DFT results

When CsCl-type RhAl is calculated with DFT (r2SCAN), the resistivity at 300 K is 4.2 μΩ cm.
When tetragonal NaCaMgZrCo3Si3 (No. 129) is calculated with DFT (PBEsol), the resistivity at 300 K is 32.2 μΩ cm.